First-principles data

Compound	Symmetry	System	Method	Remark	Result
V4Au2CN	P-3m1	-	PET-OMat-S (machine-learned potential)	-	lowest zone-center optical phonon frequency (negative if imaginary) 56.72 1/cm
YPd7Si2	I4/mmm, No. 139	(100) surface plane, 4.0 Å slab	r2SCAN+D3(BJ)	doubtful: it includes the strain energy of another functional's geometry	surface energy 1.92 J/m^2
Ti5Te4	I4/m, No. 87	(101) surface plane, 10.3 Å slab	PBEsol	-	electronic DOS in a window of about ±0.2 eV centered on the Fermi energy 0.989 states/eV per atom
Fe6Co	R-3m, No. 166	(0001) surface plane, 17.0 Å slab	HSE06	-	electronic DOS in a window of about ±0.2 eV centered on the Fermi energy 0.374 states/eV per atom; spin polarization near the Fermi level -53.46 %; highest spin magnetic moment among all atomic sites 3.242 Bohr magnetons
CaLaNi4In2	Pmm2, No. 25	neutral Ni-on-Ca antisite (Ni_Ca), 32-atom supercell, referenced to the pure elements	MACE-MPA-0 (machine-learned potential)	-	E_f 1.99 eV
ScSe2	-	(001)-oriented film, ≈10 Å thick, Se → S substitution at the outermost Se sites	r²SCAN	-	EA 4.34 eV
Au4In7Bi	P-43m, No. 215	In-site Cd (Cd_In) (site 1 of 3), 1 of 14 replaced	HSE06	-	substitution energy E_sub 0.02 eV
V2CS2	P-3m1, No. 164	2D sheet, 1-layer-thick film	r2SCAN+D3(BJ)	-	average nearest-neighbor distance 2.181 Å; out-of-plane distance between the outermost atoms 5.297 Å; a-axis lattice constant 3.045 Å
In7Te10	R32, No. 155	-	HSE06	-	enthalpy of formation -0.45 eV/atom
copper chromite	Fd-3m, No. 227	neutral H interstitial (H_i), 28-atom supercell	HSE06	doubtful	M_tot per cell 21 Bohr magnetons; highest spin magnetic moment among all atomic sites 2.871 Bohr magnetons
Nb2VS6	P-31m, No. 162	-	LDA	-	net spin moment 0.12 μB/atom
Y3RuIn3Ge2	P-62m, No. 189	(10-10) surface plane, 6.3 Å slab	PET-OMAD-S (machine-learned potential)	-	surface energy 1.13 J/m^2
MgCu2SiSe4	I-42m, No. 121	-	PET-OMat-S (machine-learned potential)	-	VRH shear modulus G 24.62 GPa; isotropic Young's modulus in the Voigt–Reuss–Hill (VRH) scheme 65.06 GPa; single-crystal elastic constant C11 84.38 GPa; single-crystal elastic constant C12 52.87 GPa; single-crystal elastic constant C13 49.20 GPa; single-crystal elastic constant C33 77.00 GPa
La2AsSb	P63/mmc	-	r²SCAN	-	cell volume per atom 33.0 Å^3/atom
Ag7AuGe2Sb	Cm, No. 8	-	r²SCAN	-	mean separation ⟨d⟩ between germanium and its 12 closest neighbors 2.936 Å
Ni2CuAl	I-4m2, No. 119	(100) surface plane, 3.6 Å slab	optB88-vdW	-	electronic DOS in a window of about ±0.2 eV centered on the Fermi energy 0.841 states/eV per atom
Ti3RhZn2	P4mm, No. 99	Zn-site Hg (Hg_Zn) (next to 1 Rh, 9 Ti and 4 Zn), 1 of 8 replaced	r²SCAN	-	a-axis lattice constant 3.168 Å; lattice parameter c 9.251 Å; ⟨dNN⟩ (dopant site, 14-fold coordination) 2.965 Å; ΔV/V (per-atom volumes) 1.763 %
Au2Cu3Al2	-	(001)-oriented film, ~13 Å thick, indexed on the ordered crystal's axes	TASK	-	electronic DOS in a window of about ±0.2 eV centered on the Fermi energy 0.328 states/eV per atom
Ag2Cu3	P4/mmm, No. 123	(100) surface plane, 9.8 Å slab	r2SCAN+SOC	doubtful: it includes the strain energy of another functional's geometry	surface energy 1.39 J/m^2
Ru2RhAl3	P4/mmm, No. 123	-	WC	-	electronic DOS in a window of about ±0.2 eV centered on the Fermi energy 0.642 states/eV per atom
Mg14NbCu	P-6m2	neutral Mg vacancy (next to 10 Mg and 2 Nb), 48-atom cell, from the pure elements	PBEsol	-	E_f 1.57 eV
MgZn7O8	I-4m2	-	GAM	-	median optical transition energy 7.161 eV
Zn8S5Te3	P3m1, No. 156	Zn-site Cd (Cd_Zn) (site 6 of 8), 1 of 32 replaced	MACE-MPA-0 (machine-learned potential)	-	substitution energy E_sub 0.20 eV
BaAlSiH	P3m1, No. 156	-	HSE06	-	cell volume per atom 20.9 Å^3/atom
Ga3BN3P	P3m1, No. 156	(11-20) surface plane, 6.4 Å slab	r2SCAN+rVV10	doubtful: it includes the strain energy of another functional's geometry	surface energy 1.70 J/m^2
W2S3Se	Imm2, No. 44	S-site Br (Br_S) (site 3 of 3), 1 of 12 replaced	LDA	-	calculated maximum gap around the Fermi energy 0.507 eV; calculated ε(lowest unoccupied) − ε(highest occupied) 0.000 eV
TaIr5	Cmmm	neutral Ir-on-Ta antisite, 36-atom cell	PBEsol	-	electronic DOS in a window of about ±0.4 eV centered on the Fermi energy 0.774 states/eV per atom
HfTi5Ga6	Immm, No. 71	neutral Ti-on-Ga antisite (Ti_Ga) (next to 4 Ga, 1 Hf and 7 Ti), 36-atom supercell, referenced to the pure elements	HSE06	doubtful: it includes the strain energy of another functional's geometry	E_f 1.49 eV
Au2AgZn	P4/mmm, No. 123	(110) surface plane, 4.2 Å slab	r²SCAN	-	average nearest-neighbor distance 2.687 Å; slab thickness between the outermost nuclei 2.625 Å; minimum nearest-neighbour distance 2.636 Å
W2Se3Te	P2/m	sheet, 1 layer	sX-LDA	-	calculated energy gap 1.63 eV
URuSi	Pnma, No. 62	U-site Lu (Lu_U), 1 of 8 replaced	N12	doubtful: it includes the strain energy of another functional's geometry	substitution energy E_sub -0.79 eV
La2Rh4AlGe3	P-4m2	-	HSE06	-	electronic DOS in a window of about ±0.4 eV centered on the Fermi energy 0.509 states/eV per atom